| Crystal | Symmetry | Functional | Remark | Formation energy referenced to the I-4m2 phases of CaRhFeP₂ and CaRhFeAs₂ [meV atom⁻¹] |
|---|---|---|---|---|
| CaRhFeAsP | C2 | LDA | doubtful: it includes the strain energy of another functional's geometry | -3.917 |